Simulation summary

We ran HSE06 + Boltzmann transport with a constant relaxation time on Pt2In3 in P-3m1, #164 (r2SCAN structure) (remark: the same calculation in r2SCAN missed its lab check on Hall coefficients for a constant mean free path) and found that its ordinary Hall coefficient R0 at 295 K in a weak field parallel to a (negative for electron-like carriers) is 4.61 ×10⁻¹⁰ m³/C, its ordinary Hall resistivity per unit field ρH/B at 295 K for weak B along c (negative for electron-like conduction) is 5.27 ×10⁻¹⁰ m³/C and its ordinary Hall effect (OHE) coefficient averaged over orientations at 295 K (weak field, negative for electrons) is 4.83 ×10⁻¹⁰ m³/C.

We ran r2SCAN + Boltzmann transport with a constant mean free path on Lu5Sn3 in P63/mcm, #193 (r2SCAN structure) (remark: this method missed its lab check; may not be converged) and found that its ordinary Hall coefficient R0 at 295 K in a weak field parallel to a (negative for electron-like carriers) is -7.66 ×10⁻¹⁰ m³/C, its ordinary Hall resistivity per unit field ρH/B at 295 K for weak B along c (negative for electron-like conduction) is -8.94 ×10⁻¹⁰ m³/C and its ordinary Hall effect (OHE) coefficient averaged over orientations at 295 K (weak field, negative for electrons) is -8.09 ×10⁻¹⁰ m³/C.

When Nb2Se3 in P21/m, #11 (r2SCAN structure, axes b < a < c) is calculated with LAK + Boltzmann transport with a constant relaxation time (remark: the same calculation in r2SCAN missed its lab check on Hall coefficients for a constant mean free path; a component's sign depends on the scattering that is assumed; so anisotropic that a polycrystal's value can lie far from the mean), the ordinary Hall effect (OHE) coefficient averaged over orientations at 295 K (weak field, negative for electrons) is 4.13 ×10⁻¹⁰ m³/C.

When Ta2Be in I4/mcm, #140 (r2SCAN structure) is calculated with LAK + Boltzmann transport with a constant relaxation time (remark: the same calculation in r2SCAN missed its lab check on Hall coefficients for a constant mean free path), the ordinary Hall coefficient R0 at 295 K in a weak field parallel to a (negative for electron-like carriers) is 0.874 ×10⁻¹⁰ m³/C, the ordinary Hall resistivity per unit field ρH/B at 295 K for weak B along c (negative for electron-like conduction) is 6.41 ×10⁻¹⁰ m³/C and the ordinary Hall effect (OHE) coefficient averaged over orientations at 295 K (weak field, negative for electrons) is 2.72 ×10⁻¹⁰ m³/C.

When SrPd2As2 in I4/mmm, #139 (r2SCAN structure) is calculated with PBEsol + Boltzmann transport with a constant relaxation time (remark: the same calculation in r2SCAN missed its lab check on Hall coefficients for a constant mean free path; a component's sign depends on the scattering that is assumed), the ordinary Hall coefficient R0 at 295 K in a weak field parallel to a (negative for electron-like carriers) is 0.436 ×10⁻¹⁰ m³/C, the ordinary Hall resistivity per unit field ρH/B at 295 K for weak B along c (negative for electron-like conduction) is -0.865 ×10⁻¹⁰ m³/C and the ordinary Hall effect (OHE) coefficient averaged over orientations at 295 K (weak field, negative for electrons) is 0.002 ×10⁻¹⁰ m³/C.

We ran PBEsol + Boltzmann transport with a constant mean free path on pyrite-type platinum diantimonide in Pa-3, #205 (r2SCAN structure) (remark: the same calculation in r2SCAN missed its lab check; it has a gap, or nearly one, in some functional, so may be no metal; the mean Hall coefficient's sign depends on the scattering that is assumed) and found that its weak-field ordinary Hall coefficient at 295 K is 85.6 ×10⁻¹⁰ m³/C.

When YPdTl in P-62m, #189 (r2SCAN structure) is calculated with r2SCAN+SOC + Boltzmann transport with a constant mean free path (remark: the same calculation in r2SCAN missed its lab check; a component's sign depends on the scattering that is assumed; so anisotropic that a polycrystal's value can lie far from the mean), the ordinary Hall coefficient R0 at 295 K in a weak field parallel to a (negative for electron-like carriers) is -0.947 ×10⁻¹⁰ m³/C, the ordinary Hall resistivity per unit field ρH/B at 295 K for weak B along c (negative for electron-like conduction) is -4.19 ×10⁻¹⁰ m³/C and the ordinary Hall effect (OHE) coefficient averaged over orientations at 295 K (weak field, negative for electrons) is -2.03 ×10⁻¹⁰ m³/C.

We ran HSE06 + Boltzmann transport with a constant relaxation time on LuNi4P2 in P42/mnm, #136 (r2SCAN structure) (remark: the same calculation in r2SCAN missed its lab check on Hall coefficients for a constant mean free path) and found that its ordinary Hall coefficient R0 at 295 K in a weak field parallel to a (negative for electron-like carriers) is 4.01 ×10⁻¹⁰ m³/C, its ordinary Hall resistivity per unit field ρH/B at 295 K for weak B along c (negative for electron-like conduction) is 9.09 ×10⁻¹⁰ m³/C and its ordinary Hall effect (OHE) coefficient averaged over orientations at 295 K (weak field, negative for electrons) is 5.70 ×10⁻¹⁰ m³/C.

When NiPdTe in Pnma, #62 (r2SCAN structure, axes b < c < a) is calculated with HSE06 + Boltzmann transport with a constant mean free path (remark: the same calculation in r2SCAN missed its lab check), the ordinary Hall coefficient R0 at 295 K in a weak field parallel to a (negative for electron-like carriers) is -3.54 ×10⁻¹⁰ m³/C, the ordinary Hall coefficient for B ∥ b and ωcτ ≪ 1 at 295 K (RH < 0 for electrons) is -7.22 ×10⁻¹⁰ m³/C, the ordinary Hall resistivity per unit field ρH/B at 295 K for weak B along c (negative for electron-like conduction) is 1.08 ×10⁻¹⁰ m³/C and the ordinary Hall effect (OHE) coefficient averaged over orientations at 295 K (weak field, negative for electrons) is -3.23 ×10⁻¹⁰ m³/C.

When Pt5AgSi in P4/mmm, #123 (r2SCAN structure) is calculated with r2SCAN+SOC + Boltzmann transport with a constant mean free path (remark: the same calculation in r2SCAN missed its lab check; the mean Hall coefficient's sign depends on the scattering that is assumed; may not be converged), the ordinary Hall coefficient R0 at 295 K in a weak field parallel to a (negative for electron-like carriers) is 1.14 ×10⁻¹⁰ m³/C, the ordinary Hall resistivity per unit field ρH/B at 295 K for weak B along c (negative for electron-like conduction) is 0.447 ×10⁻¹⁰ m³/C and the ordinary Hall effect (OHE) coefficient averaged over orientations at 295 K (weak field, negative for electrons) is 0.908 ×10⁻¹⁰ m³/C.

When Li3Pd in Fm-3m, #225 (r2SCAN structure) is calculated with r2SCAN+SOC + Boltzmann transport with a constant mean free path (remark: the same calculation in r2SCAN missed its lab check), the weak-field ordinary Hall coefficient at 295 K is 2.73 ×10⁻¹⁰ m³/C.

When NbPd2 in Immm, #71 (axes a < b < c) is calculated with RPBE + Boltzmann transport with electron-phonon scattering (remark: the same calculation in r2SCAN missed its lab check on Hall coefficients for a constant mean free path; so anisotropic that a polycrystal's value can lie far from the mean), the ordinary Hall coefficient R0 at 295 K in a weak field parallel to a (negative for electron-like carriers) is 0.764 ×10⁻¹⁰ m³/C, the ordinary Hall coefficient for B ∥ b and ωcτ ≪ 1 at 295 K (RH < 0 for electrons) is -0.404 ×10⁻¹⁰ m³/C, the ordinary Hall resistivity per unit field ρH/B at 295 K for weak B along c (negative for electron-like conduction) is 1.16 ×10⁻¹⁰ m³/C, the ordinary Hall effect (OHE) coefficient averaged over orientations at 295 K (weak field, negative for electrons) is 0.508 ×10⁻¹⁰ m³/C and the 295 K Hall mobility calculated from directional means (phonon scattering only) is 3.7 cm²/(V s).

We ran PBEsol + Boltzmann transport with a constant relaxation time on Li4Ba3Sb4 in Immm, #71 (r2SCAN structure, axes a < b < c) (remark: the same calculation in r2SCAN missed its lab check on Hall coefficients for a constant mean free path; without dispersion, so weakly bound layers or chains may lie too far apart; it has a gap, or nearly one, in some functional, so may be no metal; a component's sign depends on the scattering that is assumed; so anisotropic that a polycrystal's value can lie far from the mean) and found that its ordinary Hall coefficient R0 at 295 K in a weak field parallel to a (negative for electron-like carriers) is 49.2 ×10⁻¹⁰ m³/C, its ordinary Hall coefficient for B ∥ b and ωcτ ≪ 1 at 295 K (RH < 0 for electrons) is 221 ×10⁻¹⁰ m³/C, its ordinary Hall resistivity per unit field ρH/B at 295 K for weak B along c (negative for electron-like conduction) is 30.1 ×10⁻¹⁰ m³/C and its ordinary Hall effect (OHE) coefficient averaged over orientations at 295 K (weak field, negative for electrons) is 100 ×10⁻¹⁰ m³/C.

We ran PBEsol + Boltzmann transport with a constant relaxation time on ScFeB4 in Pbam (r2SCAN structure, axes c < a < b) (remark: the same calculation in r2SCAN missed its lab check on Hall coefficients for a constant mean free path; a component's sign depends on the scattering that is assumed) and found that its ordinary Hall coefficient R0 at 295 K in a weak field parallel to a (negative for electron-like carriers) is -2.71 ×10⁻¹⁰ m³/C, its ordinary Hall coefficient for B ∥ b and ωcτ ≪ 1 at 295 K (RH < 0 for electrons) is -0.542 ×10⁻¹⁰ m³/C, its ordinary Hall resistivity per unit field ρH/B at 295 K for weak B along c (negative for electron-like conduction) is -10.4 ×10⁻¹⁰ m³/C and its ordinary Hall effect (OHE) coefficient averaged over orientations at 295 K (weak field, negative for electrons) is -4.56 ×10⁻¹⁰ m³/C.

When YRu2Ge2 in I4/mmm (r2SCAN structure) is calculated with LAK + Boltzmann transport with a constant mean free path (remark: the same calculation in r2SCAN missed its lab check), the ordinary Hall coefficient R0 at 295 K in a weak field parallel to a (negative for electron-like carriers) is 2.37 ×10⁻¹⁰ m³/C, the ordinary Hall resistivity per unit field ρH/B at 295 K for weak B along c (negative for electron-like conduction) is 0.684 ×10⁻¹⁰ m³/C and the ordinary Hall effect (OHE) coefficient averaged over orientations at 295 K (weak field, negative for electrons) is 1.81 ×10⁻¹⁰ m³/C.

When YNiAl in P-62m (r2SCAN structure) is calculated with HSE06 + Boltzmann transport with a constant relaxation time (remark: the same calculation in r2SCAN missed its lab check on Hall coefficients for a constant mean free path; a component's sign depends on the scattering that is assumed; so anisotropic that a polycrystal's value can lie far from the mean), the ordinary Hall coefficient R0 at 295 K in a weak field parallel to a (negative for electron-like carriers) is 1.89 ×10⁻¹⁰ m³/C, the ordinary Hall resistivity per unit field ρH/B at 295 K for weak B along c (negative for electron-like conduction) is 1.08 ×10⁻¹⁰ m³/C and the ordinary Hall effect (OHE) coefficient averaged over orientations at 295 K (weak field, negative for electrons) is 1.62 ×10⁻¹⁰ m³/C.